{"compound": "RbTl2CrCl6", "space_group": "P2_1/c", "method": "r²SCAN+U+rVV10", "CBM effective mass [m_e]": 4.10}
{"compound": "Nb2Co2Au", "space_group": "P4/mbm", "method": "r²SCAN", "net spin moment [μB/atom]": 0.0}
{"compound": "Na2LiIrCl6", "space_group": "R3", "method": "r²SCAN", "VB1–VB2 splitting [eV]": 0.00}
{"compound": "Sr2LaPd", "space_group": "Cmcm", "method": "r²SCAN", "E_form [eV atom⁻¹]": -0.3}
{"compound": "La2Pt4InSb3", "space_group": "P-4m2", "method": "r²SCAN", "interband contribution to ε_2 at 3 eV": 11, "interband contribution to ε_2 at 5 eV": 8.0}
{"compound": "LuMn4Al8", "space_group": "I4/mmm", "method": "r²SCAN", "max. atomic-sphere spin moment m_s [μ_B]": 2.67, "E(best non-AM order) − E(best AM order) [meV per magnetic atom]": -78}
{"compound": "Rb2AgCoO4", "space_group": "Amm2", "method": "r²SCAN+U", "electron effective mass m_e* along the a direction [m_e]": 0.44, "electron mass parallel to the c-axis [m_e]": 5.1, "conduction-band effective mass along b [m_e]": 5.8}
{"compound": "Pd3RhTe6", "space_group": "R3", "method": "r²SCAN", "number of electrons in occupied 5p states per Te atom": 4.1, "occupied Te 5p band centre relative to E_F [eV]": -3.42}